Calculated properties

[GGA-PBEsol] CsKH2I4 (I422, no. 97): directionally averaged hole effective mass (harmonic mean) = 0.812 m_0, G_H = 3.63 GPa, Young's modulus E in the Hill approximation = 9.67 GPa, C11 = 14.99 GPa, C12 = 12.20 GPa